An O atom (bonded to C and Si, and to Hf of the surface) of intact adsorbed SiMe3(OMe) on surface-fluorinated (1̄11)-oriented monoclinic HfO₂ (fluorine areal density 18.3 nm⁻²) (areal coverage of 0.76 per square nanometer) was studied in r2SCAN ΔSCF on r2SCAN+rVV10 geometries (remark: its lab check passed, but had no case like this; the surface is metastable, as it has a lower form; a bond of the surface opens), where its binding energy Eb of the oxygen 1s level with respect to the vacuum level of the surface without adsorbates (calibrated to one measured line) equals 540.15 eV, its EB(O 1s) − EB(substrate O 1s) equals 2.31 eV, its ΔBE_initial(O 1s) vs. substrate peak equals 1.39 eV and its final-state (screening) contribution to the O 1s binding energy shift from the substrate line equals 0.92 eV.